| crystal | symmetry | method | remark | E_form [eV atom⁻¹] |
|---|---|---|---|---|
| MgAl2Se4 | R-3m | HSE06+D3(BJ) | doubtful: it includes the strain energy of another functional's geometry | -1.10 |
| PuAu5 | P6/mmm | r2SCAN | - | -0.36 |